First-principles data

## Si:H glass (66 at.% Si and 34 at.% H, 1.916 g/cc)
r2SCAN+rVV10 results
remark: a learned potential made the glass
Young modulus: 61.977 GPa
mean coordination number: 3.988
average nearest-neighbor bond length: 2.346 angstrom
E_form: 0.201 eV per atom
pressure P: 1.005 GPa